With rev-vdW-DF2, we obtain for the elementary step C2H5* + O* → C2H4* + OH* on Ru(10-11) (remark: this method missed its lab check; a lower path, on which other bonds change too, may exist) an energy barrier measured from the isolated adsorbed reactants of 1.17 eV.